Calculated properties

- cubic Laves phase YbNi$_2$, neutral ytterbium antisite on the nickel site, calculated in a cell of 24 atoms: PBEsol avg. 1NN radial relaxation around the defect (+ outward, − inward) 0.088 Å, largest host-atom relaxation distance 0.114 Å
- Ga$_6$SbAs$_5$ (P31m), neutral arsenic vacancy defect (site 1 of 2), calculated in a cell of 36 atoms: r2SCAN avg. 1NN radial relaxation around the defect (+ outward, − inward) -0.198 Å, largest host-atom relaxation distance 0.440 Å
- ferropseudobrookite (iron dititanate), neutral oxygen vacancy defect (next to 2 Fe and 2 Ti), calculated in a cell of 48 atoms: r2SCAN avg. 1NN radial relaxation around the defect (+ outward, − inward) 0.006 Å, largest host-atom relaxation distance 0.176 Å
- ZrTeSe$_4$ (C2/m), neutral zirconium vacancy defect, calculated in a cell of 36 atoms: r2SCAN+D3(BJ) (remark: doubtful: the cell, or its vacuum, may be too small for this result) avg. 1NN radial relaxation around the defect (+ outward, − inward) 0.154 Å, largest host-atom relaxation distance 0.937 Å
- CsRbTl$_2$I$_4$ (P2/m), neutral cesium antisite on the rubidium site, calculated in a cell of 32 atoms: r2SCAN avg. 1NN radial relaxation around the defect (+ outward, − inward) 0.097 Å, largest host-atom relaxation distance 0.105 Å
- CsRhSe$_2$ (R3m), neutral cesium vacancy defect, calculated in a cell of 28 atoms: r2SCAN avg. 1NN radial relaxation around the defect (+ outward, − inward) -0.043 Å, largest host-atom relaxation distance 0.140 Å
- AlB$_4$P$_3$As$_2$ (R3m), neutral aluminum antisite on the boron site (site 4 of 4), calculated in a cell of 70 atoms: r2SCAN avg. 1NN radial relaxation around the defect (+ outward, − inward) 0.272 Å, largest host-atom relaxation distance 0.481 Å
- Ga6NP3As2 (P1), neutral N-on-P antisite (site 2 of 3), 24-atom cell: r2SCAN avg. 1NN radial relaxation around the defect (+ outward, − inward) -0.276 Å, largest host-atom relaxation distance 0.638 Å
- Ag$_2$SnBiTe$_4$ (P2/m), neutral tin vacancy defect, calculated in a cell of 32 atoms: r2SCAN avg. 1NN radial relaxation around the defect (+ outward, − inward) 0.167 Å, largest host-atom relaxation distance 0.250 Å
- Ta$_5$W$_2$VC$_8$ (Cm), neutral carbon vacancy defect (next to 2 Ta, 2 V and 2 W), calculated in a cell of 48 atoms: r2SCAN avg. 1NN radial relaxation around the defect (+ outward, − inward) 0.090 Å, largest host-atom relaxation distance 0.164 Å
- MgLa$_2$VO$_6$ (R$\bar{3}$), neutral magnesium antisite on the lanthanum site, calculated in a cell of 30 atoms: r2SCAN avg. 1NN radial relaxation around the defect (+ outward, − inward) -0.272 Å, largest host-atom relaxation distance 0.293 Å
- MgCd$_2$Zn$_3$Te$_6$ (Cm), neutral magnesium antisite on the zinc site (site 1 of 3), calculated in a cell of 36 atoms: r2SCAN avg. 1NN radial relaxation around the defect (+ outward, − inward) 0.110 Å, largest host-atom relaxation distance 0.112 Å
- Sc4Ir3Ag (P4/mmm), neutral Ag vacancy, 32-atom cell: r2SCAN avg. 1NN radial relaxation around the defect (+ outward, − inward) -0.015 Å, largest host-atom relaxation distance 0.039 Å
- Ca$_5$Ir$_2$Bi (Fmmm), neutral iridium antisite on the calcium site (14-fold site), calculated in a cell of 32 atoms: r2SCAN avg. 1NN radial relaxation around the defect (+ outward, − inward) -0.145 Å, largest host-atom relaxation distance 0.503 Å
- KMnCO$_3$F (P$\bar{6}$c2), neutral potassium vacancy defect, calculated in a cell of 42 atoms: r2SCAN (remark: not the ground state) avg. 1NN radial relaxation around the defect (+ outward, − inward) 0.095 Å, largest host-atom relaxation distance 0.109 Å
- Ti4CoAg (P4/mmm), neutral Ag vacancy, 24-atom cell: r2SCAN avg. 1NN radial relaxation around the defect (+ outward, − inward) -0.012 Å, largest host-atom relaxation distance 0.023 Å